{"formula": "SiO₂ on pseudomorphic Si₀.₅Ge₀.₅(001) with the in-plane lattice constant of Si", "case": "Si dangling bond (backed by two Si and one Ge, a centre of the Pb family) with added F near the interface, 0.9 Å into the Si0.5Ge0.5 from interface 1", "xc": "HISS", "remark": "one site in one model; one charge is only metastable; a lower structure may be missing; the passivant doesn't stay bonded at the defect; the defect moves or rebonds away from this site; its rebonding leaves an atom further out short of a bond; the same calculation in HSE06 missed its lab check", "transition level above valence band of Si0.5Ge0.5 (0/-1) [eV]": 2.63}